Simulation summary

Q: What does r²SCAN ΔSCF on HSE06 geometries give for an N atom (bonded to 1 H at 1.02 Å, 2 Si at 1.82 Å and 1 Ga at 2.01 Å; bonded to the added H; 1.2 Å into the amorphous Si3N4 from the interface at the metal face (0001) of Al0.25Ga0.75N) at interstitial H (charge +1; 1.5 Å into the amorphous Si3N4 from the interface at the metal face (0001) of Al0.25Ga0.75N) in a stack of Si3N4/Al0.25Ga0.75N stack with interfaces on the polar Al0.25Ga0.75N faces (remark: atoms' shifts narrowly missed their lab check; one small model of the interface)?
A: The N 1s BE shift vs. the same atom without the defect is 2.79 eV.

Q: What does ωB97X-D3(BJ) give for the gas-phase reaction HfCl4 + Si(NH2)(OSiH3)3 → Hf(NH2)Cl3 + SiCl(OSiH3)3 (second reactant: a molecular model of an amino group on oxide; surface modeled: silicon oxynitride)?
A: The length of the newly formed Hf–N bond in the first product is 2.00 Å, the Mayer bond order (MBO) of the newly formed Hf–N bond in the first product is 1.21, the Hf Hirshfeld charge (first product) is 0.70 e, the Si-Cl bond length in the second product (bond formed by the reaction) is 2.06 Å, the Mayer bond index for the Si-Cl bond formed in the second product is 1.12 and the partial atomic charge (Hirshfeld) of the reaction-center Si in product 2 is 0.57 e.

Task: estimate the DFT-r2SCAN result for a Zn atom (bonded to 5 O; to 4 O without the defect; 2.65 Å from the defect) at interstitial H (charge -1; as a hydroxyl; nearest metals Zn at 2.5 Å, Zn at 2.6 Å, In at 2.7 Å, In at 2.8 Å and Zn at 2.9 Å) in amorphous InGaZnO_x (In/Ga/Zn molar ratio 1/1/4) (remark: such values missed their lab check; a learned potential made the glass; it may ionize in a larger cell; metals trap two of the electrons, and in HSE06 such forms are almost never as stable as charge +1).
Answer: C_Q(⁶⁷Zn) -22.1 MHz and EFG asymmetry parameter η 0.66

Q: What does ωB97M-V//ωB97X-D3(BJ) give for gaseous PMe3 (name: trimethylphosphine) (remark: not checked against measurements)?
A: The adiabatic ionization potential is 7.79 eV.

Task: estimate the DFT-HSE06 result for the silicon–fluorine complex (Si_Zr–F_O) in monoclinic ZrO2 (charge-state-specific ground-state geometry) (remark: not checked against measurements).
Answer: lowest principal value of the defect elastic dipole, q = -1, Fermi energy at the valence-band maximum (expansion positive) 4.9 eV, second-largest principal value of the elastic dipole tensor Pij at q = -1 with the Fermi level at the valence band edge (positive sign for expansion) 8.1 eV and maximum principal elastic dipole, charge -1, EF − E_VBM = 0 (positive for expansion) 13.3 eV

Q: What does r²SCAN on r²SCAN+rVV10 geometries give for the reaction Al-O + HCl → Al-Cl + H-O of one molecule with one Al-O bond in Al2O3 glass (single reaction site picked for a low TS: breaking bond 1.77 Å, first shell of attacked Al 4 O, first shell of leaving O 3 Al, angles to the bond at leaving atom 91° and 138°) (remark: not checked against measurements; a learned potential made the glass; other bonds change too; the search is unsure in glasses with a metal)?
A: The pre-reactive complex energy relative to the separated reactants (free molecule and empty glass) is 0.81 eV.

Q: What does transition-state theory on rev-vdW-DF2//r²SCAN+rVV10 give for H2 adsorbed on a full inhibitor layer of hexamethyldisilazane (bound by SiMe3(NHSiMe3) + H* → SiC3H9* + SiC3H11N; 0.7 per nm²) on methylated a-SiO2 representing SiOCH, with surface densities of 2.8 nm⁻² for Si-CH3 and 1.4 nm⁻² for OH (at a gas pressure of 10 Pa, in a 1.45 nm² simulation cell) (remark: r2SCAN+rVV10 missed its lab check on layers' densities and losses; one patch of a glass that a learned potential made; the slab may have a lower form)?
A: The common logarithm of the fraction of sites occupied by the intact molecule at equilibrium at 250 °C, disregarding reactions is -7.8.

Q: What does B3LYP-D4/C-PCM give for aqueous-phase rupture of the Si–O linkage by H3PO4 in SiF3-OAs(OH)2 (a cluster mimicking oxide doped with arsenic) (with 3 extra explicit water molecules and 1 M etchant, via an associative route) (remark: this method missed its lab check)?
A: The increase in Gibbs energy at 25 °C across the pair of points setting the barrier in ωB97M-V is 34.0 kJ mol⁻¹.